Simulation summary

interstitial F in amorphous InGaZnO4 of low density (5.24 g/cm³), Fermi level at the conduction band minimum, against ½F2 / r2SCAN (remark: a learned potential made the glass; not checked against measurements) / standard deviation over sites of the formation energy (charge -1): 0.24 eV